First-principles data

formula & space group & method & result \\
\hline
NaPb2LaSe4 & P2/m & r2SCAN+SOC & valence-band spin splitting 0.00 meV; valence-band spin-splitting strength αv 0.00 eV Å; conduction-band spin splitting 0.00 meV; spin-splitting strength α in the conduction band 0.00 eV Å \\
C7H9CuIN & C2/c & HSE06 & theoretical bandgap energy 2.62 eV \\
Mg8Pt2Si & Immm & r2SCAN & volume 18.4 Å3/atom \\
Al3C & R-3m & r2SCAN & average Bader volume per Al atom 11.8 Å3; average Bader volume per C atom 17.8 Å3 \\
PbBrCl5 & C2/c & r2SCAN+rVV10 & main component Vzz of the EFG tensor at Pb 1.33 ×10²¹ V/m²; asymmetry parameter η of the Pb EFG tensor 0.93; main component Vzz of the EFG tensor at Br 126 ×10²¹ V/m²; asymmetry parameter η of the Br EFG tensor 0.03; modulus of the bromine nuclear quadrupole coupling e²Qq/h 940 MHz; highest zero-field quadrupole resonance frequency of the Br nuclei 470 MHz \\
BaPdO3 & P63/mmc & r2SCAN & conduction-band effective mass 1.30 m_0 \\
CsRbAs2S4 & C2 & HSE06 & theoretical bandgap energy 2.73 eV \\
K2BiMoO4(PO4) & Ibca & HSE06 & theoretical smallest valence-to-conduction band separation at the same k-point 4.87 eV; theoretical Eg (with SOC) 4.43 eV; theoretical lowest direct bandgap including spin-orbit interaction 4.55 eV \\
Na3PtPu3S8 & R-3m & r2SCAN & volume 24.1 Å3/atom \\
BaTeSe2 & P2/m & r2SCAN+rVV10 & formation energy -1.15 eV per atom \\
Li2PdRhF8 & Cmmm & HSE06 & theoretical bandgap energy 1.94 eV \\
CsPrS2 & P63/mmc & r2SCAN+rVV10 & shortest Pr–S bond length 2.89 Å; shortest Cs–S bond length 3.49 Å \\